We ran r²SCAN on O trapped at a vacancy of Nb in NbB2 (space group P6/mmm) (O next to 2 B) (remark: not checked against measurements; the real crystal is probably full of vacancies, unlike this ideal one) and found that its binding energy of interstitial oxygen to the vacancy excluding ZPE (positive for attraction) is 1.24 eV and its E_bind(O_i–vacancy) incl. ZPE (attraction positive) is 1.26 eV.